[DFT (r2SCAN)] InP2O2N3 [Cm]: density = 4.13 g/cm³, energy above competing phases = -49 meV/atom, cohesive energy = 4.83 eV/atom
[DFT (r2SCAN)] cubic NiMgTe(110) slab [F-43m] (remark: on (110), next to Mg and Ni): energy of H2's fragments side by side in r2SCAN = -0.73 eV
[r2SCAN+U] triclinic CoRb2Si3O9 [P-1]: volume = 13 Å³/atom
[revTPSS] KMo5Se2S8 [P-1]: magnetic moment = 0.0 μB/atom